First-principles data

- a-InGaZnO4 at a low density of 5.53 g/cm³, hydroxyl's O at interstitial H (charge +1): r²SCAN with a full core hole (remark: such values missed their lab check; a learned potential made the glass; some sites aren't minima in HSE06; some sites include a lasting rearrangement of the glass) centre of gravity of the oxygen K-edge X-ray absorption from 528 to 548 eV, with 1 eV broadening and the energy scale set by the measured ZnO peak, largest of 16 site values 539.83 eV, O K-edge NEXAFS centroid variability between sites (1 SD, n = 16) 0.20 eV, avg. O K-edge XAS ΔE_onset (16 sites, ref. same atom without defect) 1.64 eV, O K-edge XANES onset shift vs. the same atom without the defect (min of 16 sites) 1.14 eV, defect-induced shift of the O K-edge XAS onset for the same atom (highest of 16 sites) 2.37 eV, 1σ(ΔE_onset) for O K-edge absorption over 16 sites 0.30 eV